Relaxed structures from a DFT study of the etch step (*O)Si(OH)3 + H2O(g) + H2O(g) → *OH + H2O(g) + Si(OH)4(g) (H2O breaking the last Si-O back bond, with a second H2O as the proton's relay; once the site has reacted with 1 H2O) on amorphous SiO2 with 4.1 OH per nm²

They can include metastable forms and reference structures, such as a clean host or a free molecule. Learned potentials proposed many of the starting structures, and made any amorphous part.

A slab (H18O63Si29), relaxed in r2SCAN+rVV10 with the first 34 atoms held:
110
Lattice="12.0481 0 0 -0.1842 12.0409 0 0 0 27.5" pbc="T T F"
H 6.495 8.504 6
H 1.397 2.37 6.221
H 5.891 4.253 6.189
H 11.44 11.547 6.235
O 0.269 11.591 6.618
O 0.771 2.226 6.933
O 8.161 3.645 7.092
H 10.633 4.226 7.212
Si 6.606 3.958 7.436
Si 6.571 8.685 7.449
Si 0.771 0.764 7.654
O 7.192 10.182 7.743
H 2.94 4.14 7.884
Si 9.444 3.98 8.027
O 5.941 2.668 8.148
O 7.549 7.546 8.092
O 5.076 8.57 8.086
O 2.237 0.405 8.21
O 6.488 5.182 8.481
O 9.145 0.083 8.704
O 11.695 0.874 8.784
O 9.067 5.368 8.81
O 3.884 10.753 8.875
O 9.703 2.679 8.951
Si 7.654 6.183 8.968
Si 7.948 10.878 9
Si 3.326 0.06 9.347
Si 10.2 1.178 9.301
Si 4.285 9.267 9.312
O 8.806 9.659 9.647
O 2.968 8.441 9.835
O 6.863 11.426 10.101
O 5.329 9.28 10.562
O 2.308 11.819 10.685
Si 3.027 4.311 9.333
O 3.049 5.905 9.454
O 4.466 1.173 9.659
Si 5.373 2.51 9.667
O 4.407 3.762 9.992
O 1.839 3.631 10.197
O 7.271 6.414 10.523
Si 2.855 7.023 10.578
O 6.519 2.622 10.83
O 10.344 1.082 10.898
Si 9.19 9.432 11.219
O 1.417 6.759 11.271
O 11.715 3.272 11.497
O 10.683 9.919 11.526
O 4.14 7.034 11.583
Si 1.276 3.325 11.688
O 8.966 7.909 11.67
Si 7.117 11.478 11.702
O 9.048 3.174 11.777
Si 10.458 2.355 11.899
Si 4.952 8.417 11.917
O 7.985 0.85 12.023
Si 7.629 2.416 12.007
Si 7.617 7.064 11.962
Si 1.985 0.278 12.137
H 4.7 4.23 12.051
O 8.18 10.342 12.103
O 1.904 1.914 12.227
O 0.312 11.76 12.327
O 6.401 8.03 12.498
O 1.57 4.575 12.709
O 5.866 11.35 12.716
Si 1.132 6.159 12.762
O 3.961 9.286 12.84
Si 11.455 10.521 12.81
O 4.553 4.021 12.983
O 7.768 5.985 13.144
H 5.237 3.374 13.205
O 11.665 6.298 13.317
O 0.338 9.322 13.349
O 2.735 11.632 13.276
O 10.753 1.815 13.384
O 7.134 2.739 13.523
O 1.999 7.165 13.707
O 10.413 11.189 13.888
H 5.124 5.231 14.048
Si 3.372 10.297 13.962
Si 10.33 0.667 14.432
O 9.866 7.942 14.436
Si 1.238 8.446 14.393
H 8 10.37 14.427
Si 5.957 11.308 14.369
O 5.555 5.825 14.702
Si 7.121 6.124 14.667
Si 11.051 6.91 14.734
O 8.772 0.885 14.759
O 7.132 10.292 14.841
Si 7.439 1.831 14.891
H 8.985 7.87 14.874
O 2.336 9.497 14.919
O 4.577 10.717 14.928
O 6.242 0.753 14.952
H 0.915 3.682 14.952
H 6.966 8.418 15.041
O 7.432 7.605 15.287
O 0.215 7.776 15.443
O 7.981 5.138 15.628
O 11.287 0.974 15.717
H -0.038 2.748 15.726
O 0.261 3.669 15.658
H 11.192 4.896 15.707
H 8.95 5.308 15.707
O 10.579 5.678 15.67
H 7.616 3.686 16.1
O 7.459 2.713 16.204
H 11.243 0.41 16.492

A slab (H14O61Si29), relaxed in r2SCAN+rVV10 with the first 34 atoms held:
104
Lattice="12.0481 0 0 -0.1842 12.0409 0 0 0 27.5" pbc="T T F"
H 6.495 8.504 6
H 1.397 2.37 6.221
H 5.891 4.253 6.189
H 11.44 11.547 6.235
O 0.269 11.591 6.618
O 0.771 2.226 6.933
O 8.161 3.645 7.092
H 10.633 4.226 7.212
Si 6.606 3.958 7.436
Si 6.571 8.685 7.449
Si 0.771 0.764 7.654
O 7.192 10.182 7.743
H 2.94 4.14 7.884
Si 9.444 3.98 8.027
O 5.941 2.668 8.148
O 7.549 7.546 8.092
O 5.076 8.57 8.086
O 2.237 0.405 8.21
O 6.488 5.182 8.481
O 9.145 0.083 8.704
O 11.695 0.874 8.784
O 9.067 5.368 8.81
O 3.884 10.753 8.875
O 9.703 2.679 8.951
Si 7.654 6.183 8.968
Si 7.948 10.878 9
Si 3.326 0.06 9.347
Si 10.2 1.178 9.301
Si 4.285 9.267 9.312
O 8.806 9.659 9.647
O 2.968 8.441 9.835
O 6.863 11.426 10.101
O 5.329 9.28 10.562
O 2.308 11.819 10.685
Si 3.01 4.3 9.333
O 3.005 5.896 9.462
O 4.47 1.166 9.66
Si 5.364 2.517 9.671
O 4.381 3.75 9.988
O 1.805 3.611 10.172
O 7.278 6.436 10.517
Si 2.844 7.023 10.577
O 6.514 2.628 10.829
O 10.337 1.086 10.902
Si 9.196 9.447 11.216
O 1.403 6.793 11.289
O 11.706 3.276 11.53
O 10.691 9.937 11.519
O 4.132 7.03 11.577
Si 1.271 3.321 11.676
O 8.974 7.93 11.692
Si 7.111 11.482 11.702
O 9.033 3.17 11.793
Si 10.444 2.352 11.915
Si 4.951 8.406 11.91
O 7.949 0.859 12.049
Si 7.599 2.43 12.025
Si 7.629 7.069 11.955
Si 2 0.283 12.139
O 8.19 10.357 12.1
O 1.921 1.919 12.218
O 0.331 11.759 12.353
O 6.394 8 12.511
O 1.621 4.583 12.671
O 5.863 11.304 12.713
Si 1.153 6.15 12.765
O 3.956 9.271 12.837
Si 11.448 10.535 12.815
O 7.829 5.956 13.099
O 2.763 11.64 13.271
O 10.743 1.812 13.399
O 11.688 6.249 13.367
O 0.295 9.306 13.364
O 7.128 2.76 13.549
O 1.999 7.168 13.721
O 10.395 11.192 13.884
Si 3.382 10.297 13.952
H 5.504 4.591 14.212
Si 1.237 8.457 14.386
H 8.01 10.332 14.414
Si 5.97 11.263 14.363
Si 10.329 0.671 14.46
O 9.825 7.79 14.519
O 5.675 5.44 14.627
Si 7.2 5.962 14.618
O 8.766 0.901 14.777
Si 11.102 6.87 14.777
O 7.144 10.24 14.829
O 6.24 0.712 14.934
Si 7.414 1.815 14.889
O 2.328 9.513 14.905
O 4.591 10.675 14.931
H 8.972 7.735 14.998
H 6.888 8.247 14.954
O 7.303 7.442 15.297
O 0.233 7.782 15.463
O 8.127 5.031 15.565
O 11.27 0.935 15.75
H 9.08 5.216 15.685
O 10.698 5.648 15.788
H 11.356 4.992 16.031
O 7.354 2.668 16.229
H 7.63 3.608 16.153
H 11.224 0.334 16.495
